When Re on Si's site in diamond cubic Si (space group Fd-3m) (in its lowest form at each charge) is calculated with HSE06, the one third of the trace of the isotropic elastic dipole tensor, Tr(P)/3, in the +1 charge state with the Fermi energy at the valence-band edge (positive if the defect expands the lattice) is 2.1 eV.